Task: estimate the r²SCAN result for W2Pt4Cu (I4/mmm, no. 139).
Answer: average volume per atom 14.8 Å³/atom

Q: What does r²SCAN give for KNa13Ra7Ba14Hg7As14S14 (P3, no. 143)?
A: The average volume per atom is 32.5 Å³/atom.

Task: estimate the r²SCAN+rVV10 result for the CdCl2(10-13) surface (P-3m1, no. 164).
Answer: E_surf 0.26 J/m^2

Task: estimate the r²SCAN result for a neutral indium vacancy defect in InZr2N2 (R3m, no. 160).
Answer: change in total supercell magnetisation on introducing a vacancy 0.00 Bohr magnetons

Task: estimate the r²SCAN result for Mg7PtV16O48 (P-1, no. 2).
Answer: shear elastic modulus 37 GPa and elastic modulus (E) 90 GPa

Task: estimate the r²SCAN result for the SrCe2O4(130) surface (Cmcm, no. 63).
Answer: E_surf 0.71 J/m^2

Q: What does the study of doping limits (r²SCAN+rVV10, against HSE06's band edges) give for BAs (R3m, no. 160)?
A: The n-type doping limit below the conduction band minimum is -0.04 eV and the p-type doping limit relative to the valence band maximum is -1.16 eV.

Q: What does r²SCAN give for the Ni2Mn2Th5N9(001) surface (Immm, no. 71)?
A: The r2SCAN energy change on adsorption of H2 without dissociation is -0.08 eV.